Computed values

At the DFT-r2SCAN level, norbergite (F2Mg3O4Si) (at 300 K) shows a lattice thermal conductivity of 9.3 W/(m K), an isotopically pure κ_ph of 9.4 W/(m K), a phonon thermal conductivity κ_ph in grains of size 100 nm of 6.4 W/(m K), a phonon thermal diffusivity of 3.3 mm²/s, a volumetric specific heat at constant volume of 2.81 MJ/(m³ K) and a heat-capacity-weighted anharmonic linewidth (% of frequency) of 1.3.

According to r2SCAN+U, La2MnO6 in C2/c (at 600 K) has a lattice thermal conductivity of 1.7 W/(m K), an isotopically pure κ_ph of 1.7 W/(m K), a phonon thermal conductivity κ_ph in grains of size 100 nm of 1.5 W/(m K), a phonon thermal diffusivity of 0.63 mm²/s, a volumetric specific heat at constant volume of 2.70 MJ/(m³ K) and a heat-capacity-weighted anharmonic linewidth (% of frequency) of 7.5.

At the DFT-r2SCAN level, Ga2O6SnSr in R-3 (at 600 K) shows a lattice thermal conductivity of 3.1 W/(m K), an isotopically pure κ_ph of 3.1 W/(m K), a phonon thermal conductivity κ_ph in grains of size 100 nm of 2.5 W/(m K), a phonon thermal diffusivity of 1.1 mm²/s, a volumetric specific heat at constant volume of 2.77 MJ/(m³ K) and a heat-capacity-weighted anharmonic linewidth (% of frequency) of 5.4.

At the r2SCAN+U level, B2FeInO6 in R-3 (at 600 K) shows a lattice thermal conductivity of 6.7 W/(m K), an isotopically pure κ_ph of 6.8 W/(m K), a phonon thermal conductivity κ_ph in grains of size 100 nm of 4.8 W/(m K), a phonon thermal diffusivity of 1.8 mm²/s, a volumetric specific heat at constant volume of 3.60 MJ/(m³ K) and a heat-capacity-weighted anharmonic linewidth (% of frequency) of 2.4.

At the r2SCAN+rVV10 level, As2Ca2OSr2 in I4/mmm (at 300 K) shows a lattice thermal conductivity κ_L in the a direction of 4.7 W/(m K), a κ_ph ∥ b of 4.7 W/(m K) and a κ_L along c of 3.3 W/(m K).

According to DFT-r2SCAN, HfGe2 (hafnium digermanide) in Cmcm (at 600 K) (remark: metallic, and in good metals electrons carry most of the heat; by r2SCAN, their part is 28 W/(m K) at 300 K; the lattice part leaves out scattering by electrons, so may be too high) has a lattice thermal conductivity κ_L in the a direction of 7.0 W/(m K), a κ_ph ∥ b of 2.5 W/(m K) and a κ_L along c of 8.1 W/(m K).

According to DFT-r2SCAN, Al2GaInO6 in C2/c (at 300 K) has a lattice thermal conductivity of 6.2 W/(m K), an isotopically pure κ_ph of 6.2 W/(m K), a phonon thermal conductivity κ_ph in grains of size 100 nm of 4.0 W/(m K), a phonon thermal diffusivity of 2.5 mm²/s, a volumetric specific heat at constant volume of 2.51 MJ/(m³ K) and a heat-capacity-weighted anharmonic linewidth (% of frequency) of 2.4.

According to r2SCAN+rVV10, Bi2In2Te5 in P-3m1 (at 300 K) has a lattice thermal conductivity κ_L in the a direction of 0.68 W/(m K) and a κ_ph ∥ b of 0.68 W/(m K).